DFT results

Calculations on KMnPuTe3 (#11) with r²SCAN+rVV10 shifted to the HSE06 gap yield a refractive index at long wavelengths of 2.46, an electronic permittivity of 6.06, a refractive index at 589 nm of 2.85, a birefringence at long wavelengths of 0.260, a birefringence at 589 nm of 0.618 and an onset of direct absorption at 1 per μm of 2.03 eV. Calculations on Rb3CdFe2F9 (#5) with r²SCAN+U shifted to the HSE06 gap yield a refractive index at long wavelengths of 1.53, an electronic permittivity of 2.35, a refractive index at 589 nm of 1.55, a birefringence at long wavelengths of 0.002, a birefringence at 589 nm of 0.002 and a Abbe number of 65. With r²SCAN shifted to the HSE06 gap, we obtain for KDA (potassium dihydrogen arsenate) (#122) a refractive index at long wavelengths of 1.58, an electronic permittivity of 2.51, a refractive index at 589 nm of 1.60, a birefringence at long wavelengths of 0.051, a birefringence at 589 nm of 0.053 and a Abbe number of 62. Experiment gives it a refractive index of 1.5674 (tetragonal, at 589 nm). With r²SCAN+rVV10 shifted to the HSE06 gap, we obtain for C12H18Cl3NO2Si2Ti (#2) a refractive index at long wavelengths of 1.75, an electronic permittivity of 3.06, a refractive index at 589 nm of 1.80, a birefringence at long wavelengths of 0.067, a birefringence at 589 nm of 0.077 and a Abbe number of 19. Calculations on Tm3AuO6 (#2) with r²SCAN shifted to the HSE06 gap yield a refractive index at long wavelengths of 2.10, an electronic permittivity of 4.39, a refractive index at 589 nm of 2.15, a birefringence at long wavelengths of 0.283, a birefringence at 589 nm of 0.333 and a Abbe number of 25. With r²SCAN+rVV10 shifted to the HSE06 gap, we obtain for SrPb5Br12 (#12) a refractive index at long wavelengths of 2.11, an electronic permittivity of 4.47, a refractive index at 589 nm of 2.21, a birefringence at long wavelengths of 0.088, a birefringence at 589 nm of 0.100 and a Abbe number of 17. Calculations on Ba2OS (#31) with r²SCAN+rVV10 shifted to the HSE06 gap yield a refractive index at long wavelengths of 2.06, an electronic permittivity of 4.23, a refractive index at 589 nm of 2.13, a birefringence at long wavelengths of 0.027, a birefringence at 589 nm of 0.022 and a Abbe number of 18. With r²SCAN shifted to the HSE06 gap, we obtain for BiPdSbO6 (P-31c) a refractive index at long wavelengths of 2.51, an electronic permittivity of 6.31, a refractive index at 589 nm of 2.78, a birefringence at long wavelengths of 0.090, a birefringence at 589 nm of 0.079 and an onset of direct absorption at 1 per μm of 2.50 eV. Calculations on Na2ErYTe4 (#10) with r²SCAN+rVV10 shifted to the HSE06 gap yield a refractive index at long wavelengths of 2.60, an electronic permittivity of 6.78, a refractive index at 589 nm of 2.92, a birefringence at long wavelengths of 0.165, a birefringence at 589 nm of 0.299 and an onset of direct absorption at 1 per μm of 2.88 eV. With r²SCAN shifted to the HSE06 gap, we obtain for BaPdF5 (P-1) a refractive index at long wavelengths of 1.87, an electronic permittivity of 3.51, a refractive index at 589 nm of 2.19, a birefringence at long wavelengths of 0.400, a birefringence at 589 nm of 1.081 and an onset of direct absorption at 1 per μm of 2.44 eV. Calculations on C10H12Br4CoN2 (#2) with r²SCAN+rVV10 shifted to the HSE06 gap yield a refractive index at long wavelengths of 1.73, an electronic permittivity of 2.98, a refractive index at 589 nm of 1.76, a birefringence at long wavelengths of 0.159, a birefringence at 589 nm of 0.168 and a Abbe number of 29. With r²SCAN+U shifted to the HSE06 gap, we obtain for Rb2KCrF6 (Fm-3m) a refractive index at long wavelengths of 1.45, an electronic permittivity of 2.12, a refractive index at 589 nm of 1.46, a Abbe number of 88, an onset of direct absorption at 1 per μm of 8.81 eV and a calculated onset above band gap of 2.78 eV.